Crystal & Symmetry & Functional & Bulk elastic modulus [GPa] \\
\hline
CsLuSe2 & P6_3/mmc & r²SCAN & 40 \\
ZrOS & P2_13 & GGA-PBE & 131 \\
VMoB2 & Amm2 & r²SCAN & 308 \\
PdWO4 & C2/c & r²SCAN & 60 \\